Computed values

We ran r2SCAN molecular dynamics on one impact of a neutral 35 eV Ar atom on reconstructed F-terminated a-SiO2 surface (perpendicular impact, aimed 0.56 Å laterally from a F atom lying 1.4 Å beneath the top and 0.92 Å from a Si atom 2.3 Å beneath the top, 0 K slab) (remark: the slab is thin for this impact; one trajectory, not a mean; a learned potential made the glass) and found that its greatest depth of the Ar (below the host's highest atom, negative above it) is 1.44 Å.
When one impact of a neutral 50 eV Ar atom on fluorinated monoclinic HfO2(-111), with 18.3 F per nm² (incident at 75° from the normal, on a line that passes 1.62 Å from F 0.6 Å above the top and 1.93 Å from F 1.8 Å above the top, slab at 0 K) is calculated with r2SCAN molecular dynamics (remark: one trajectory, not a mean), the greatest depth of the Ar (below the host's highest atom, negative above it) is -2.30 Å, the closest approach of the projectile to any F atom is 1.64 Å, the closest approach of the projectile to any Hf atom is 2.84 Å, the closest approach of the projectile to any O atom is 2.44 Å, the greatest recoil energy of any of the slab's O atoms is 1.47 eV and the greatest recoil energy of any of the slab's Hf atoms is 0.41 eV.